First-principles data

According to DFT (r2SCAN), Al5P3AsSb [R3m] has a density of 3.116 g/cm3, a ⟨dNN⟩ of 2.412 Å, an a of 3.995 Å, a lattice constant c of 49.12 Å and an average distance from the Al site to its 4 nearest neighbors of 2.452 Å.